* diffusion of the pair of substitutional P and a vacancy on Al sites along the Σ11 (113)[1-10] symmetric tilt grain boundary in L12 Al3Sc: DFT (PBEsol) (remark: not checked against measurements) segregation energy relative to the same defect in bulk Al₃Sc (negative = favourable) -0.57 eV